Calculated properties

Ga$_{2}$SeTe$_{2}$, nanosheet by DFT-PBE => nearest-neighbor distance averaged over all atoms 2.703 Å, thickness excluding van der Waals radii 6.667 Å, lattice parameter along the a axis 3.912 Å, mean bond length between the Ga site and its 6 nearest neighbours 2.820 Å
MgZnO2 (Cm) by DFT-PBE => minimum first-shell distance around O 1.980 Å, longest center-to-vertex distance in the O coordination polyhedron 2.024 Å
TaNbP2 (Imm2), Imm2 order with 17% unlike pairs by DFT-PBE => energy relative to the Imm2 ordering with 33% unlike pairs 0.531 meV/atom
Nb$_{2}$ZrHfO$_{8}$ (Pmm2), biaxially strained by -0.5% in the (001) plane by DFT-PBEsol => lattice parameter along the a axis 3.535 Å, b 7.047 Å, cell parameter along the c axis 5.078 Å, volumetric mass density 7.660 g/cm³, nearest-neighbor distance averaged over all atoms 2.042 Å, minimum first-shell distance around Nb 2.011 Å